DFT results

F3Ti (Cmmm)
functional: r²SCAN+U
crystallographic density D_x: 2.83 g/cm^3
energy relative to competing phases: 19 meV atom⁻¹
measured: F3Ti (R-3c): density 3 g/cm³ (powder)